Li7BiSe2 [Ibam] by r²SCAN -> V/N 18.5 Å³ per atom
Sr2IrO4 (distrontium iridium tetroxide) [P-62m] by r²SCAN -> heat of formation -2.12 eV atom⁻¹
LiMgBN2 [I-4m2], neutral N vacancy defect, N-rich regime by r²SCAN -> E_f 4.70 eV
NiGa2 [Im-3m] by r²SCAN -> heat of formation -0.26 eV atom⁻¹
WMoO6 [P21] by r²SCAN -> bulk modulus 36 GPa
CoSc3O6(21-34) surface [R-3], spin-unpolarized by r²SCAN -> IP 4.51 eV
LuY8Mn7O24 [P-1] by r²SCAN+U -> heat of formation -3.13 eV atom⁻¹
FrTh2As3 [P-6m2] by r²SCAN+rVV10 -> heat of formation -1.23 eV atom⁻¹
Ca16Bi12Sc15NbS20 [R3m] by r²SCAN+rVV10 -> V/N 23.5 Å³ per atom
Ba2CaWO6 (barium calcium tungsten oxide) [Fm-3m] by HSE -> heat of formation -2.85 eV atom⁻¹
ZrRh3Au2 [P-3m1] by r²SCAN -> V/N 16.0 Å³ per atom
Ba4WO7(10-1) surface [P21] by r²SCAN -> surface energy per unit area 0.66 J/m^2